DFT results

Au2AgSn in I-4m2 by hybrid DFT (HSE06) => calculated Eg 0.00 eV
SrHg3Ga in I4mm, +1.5% uniaxial strain along [100] by optB88-vdW => calculated Eg 0.00 eV
ordered Mg0.75Zn0.25O in Pmmm by DFT (PBEsol) => calculated Eg 2.94 eV
Ba2LaTaO6 in C2/m, (001)-plane biaxial strain: -3%, cell clamped out of plane by DFT (r2SCAN) => calculated Eg 4.17 eV
lautite (CuAsS) in Pnma by hybrid DFT (HSE06) (remark: doubtful) => calculated Eg 0.57 eV
TaZr2S6 in P-3m1 by HSE06+D3(BJ) => calculated Eg 0.00 eV
CuNbVO6 in P1 by hybrid DFT (HSE06) => calculated Eg 3.68 eV
Heusler MnPd2In by DFT (PBEsol) => calculated Eg 0.00 eV
Cu2MnSiSe4 in I-42m, (001) in-plane biaxial strain of +0.8% by hybrid DFT (HSE06) => calculated Eg 1.81 eV
AuInSn in Pmn21 by hybrid DFT (HSE06) => calculated Eg 0.00 eV
Na2LiBi in P63/mmc by LDA (VWN) => calculated Eg 0.00 eV
chalcopyrite ZnSnAs2, uniaxially strained by -2.4% along [001], zero transverse strain by evGW0@r2SCAN => calculated Eg 0.72 eV; vs expt.: unstrained ZnSnAs2 (I-42d): band gap = 0.73 eV
PbSnSeTe in Amm2, (010)-plane biaxial strain: +2%, cell clamped out of plane by mTASK => calculated Eg 0.63 eV
PbCO2Cl in C2/m, (010) in-plane biaxial strain of +2% by SCAN => calculated Eg 3.29 eV
SrCaSb in I4/mmm, at 4 GPa by hybrid DFT (HSE06) => calculated Eg 0.39 eV
ZrS3 in P21/m by HSE06+D3 => calculated Eg 1.98 eV; vs expt.: optical gap = 2.17 eV (monoclinic, single crystal, optical transmission)
In3AlGa2P6 in C2/m by DFT (PBEsol) => calculated Eg 0.00 eV
CaRhNi in Imma by HISS => calculated Eg 0.00 eV
ordered Pb2ZnS1.5Se1.5 in C2/m by hybrid DFT (HSE06) => calculated Eg 0.41 eV
CdBr3 in C2 by DSH => calculated Eg 4.77 eV
Ti3WPd2 in Cmmm by r2SCAN+SOC => calculated Eg 0.00 eV
Pt3Cu2 in R-3m, under 12 GPa by hybrid DFT (HSE06) => calculated Eg 0.00 eV
MoGeAs in P3212 by DFT-LDA => calculated Eg 0.00 eV
HfPtPdZn in I-4m2 by hybrid DFT (HSE06) => calculated Eg 0.00 eV
ordered Cs2Se0.5Te0.5 in R-3m by AM05 => calculated Eg 1.89 eV
Hf2CoP in Amm2 by hybrid DFT (HSE06) => calculated Eg 0.00 eV
ordered Ga0.6Al0.4As0.6P0.4 in Cm, under +1.5% shear between [001] and [010] by r2SCANh => calculated Eg 2.15 eV
β-Sn, uniaxial [001] strain of -1% by r2SCAN-L => calculated Eg 0.00 eV; vs expt.: unstrained Sn (I41/amd): band gap = 0 eV (a metal, no gap)
Pt3Si2 in P-3m1, with the lattice vectors of Ir3Si2 by DFT (r2SCAN) => calculated Eg 0.00 eV
rhombohedral BiFeO3 in R3c, (10-10) in-plane biaxial strain of -1% by AM05 => calculated Eg 0.84 eV
In2NSb in Pmc21 by HISS => calculated Eg 0.00 eV
ScAgS2 in P3m1 by B3PW91 => calculated Eg 2.90 eV